Computed values

Q: What does DFT (PBEsol) give for CoAl (space group P3m1)?
A: The density of states within about 0.2 eV of the Fermi energy is 0.897 states/eV per atom, the average band velocity magnitude at EF is 2.430 10⁵ m/s, the degree of spin polarisation around EF is -42.53 %, the largest atomic spin magnetic moment is 1.215 Bohr magnetons, the isotropically averaged Drude plasma energy is 4.680 eV and the in-plane Drude plasma frequency is 4.538 eV.

Task: estimate the WC result for KBaTi2O6 (potassium barium titanium oxide) (space group P4/mmm) (+0.8% biaxial strain in the (001) plane).
Answer: density of states within about 0.2 eV of the Fermi energy 0.482 states/eV per atom

Q: What does rSCAN give for TiNiSi2 (titanium nickel silicide) (space group P4/mmm) (+2.4% uniaxial strain along [001], other dimensions held)?
A: The density of states within about 0.2 eV of the Fermi energy is 0.471 states/eV per atom and the average band velocity magnitude at EF is 4.399 10⁵ m/s.

Task: estimate the DFT (PBE) result for intermetallic TiTaRu2 (space group Fm-3m) (on the lattice of TiTaMo2) (remark: doubtful).
Answer: density of states within about 0.2 eV of the Fermi energy 0.982 states/eV per atom

Task: estimate the BLYP result for A15 vanadium-gallium (space group Pm-3n).
Answer: density of states within about 0.2 eV of the Fermi energy 1.958 states/eV per atom

Task: estimate the DFT (PBE) result for CuNiF4 (copper nickel fluoride) (space group Cmmm) (-1.5% uniaxial strain along [100]) (remark: doubtful).
Answer: density of states within about 0.2 eV of the Fermi energy 0.576 states/eV per atom, degree of spin polarisation around EF 93.59 %, largest atomic spin magnetic moment 1.552 Bohr magnetons, strain-induced change in total energy 1.442 meV atom⁻¹ and applied uniaxial stress (σ > 0 for tension) -2.388 GPa

Task: estimate the PBE+D3(BJ) result for NbWS2Se2 (space group P3m1) (-2.4% biaxial strain in the (0001) plane, other dimensions held).
Answer: density of states within about 0.2 eV of the Fermi energy 0.456 states/eV per atom, strain-induced change in total energy 18.01 meV atom⁻¹ and average in-plane stress (σxx + σyy)/2 (tensile > 0) -6.379 GPa

Task: estimate the DFT (PBEsol) result for TiNbSi2 (titanium niobium silicide) (space group Immm) (+0.5% biaxial strain in the (001) plane).
Answer: density of states within about 0.2 eV of the Fermi energy 0.479 states/eV per atom, average band velocity magnitude at EF 5.445 10⁵ m/s, strain-induced change in total energy 0.390 meV atom⁻¹ and average in-plane stress (σxx + σyy)/2 (tensile > 0) 0.903 GPa